Compound, Case, Theory, Remark, ¹⁷O C_Q [MHz]
amorphous InGaZnO4 of low density (4.75 g/cm³), "O atom (bonded to 3 In; 2.87 Å from the defect) at interstitial H (charge -1; as a hydroxyl; nearest metals Zn at 2.3 Å, Ga at 2.3 Å, In at 2.6 Å, In at 2.8 Å and In at 2.8 Å)", HSE06 on r²SCAN geometries, "such values missed their lab check; a learned potential made the glass; it may ionize in a larger cell; metals trap two of the electrons, and in HSE06 such forms are almost never as stable as charge +1; includes a lasting rearrangement of the glass", 6.01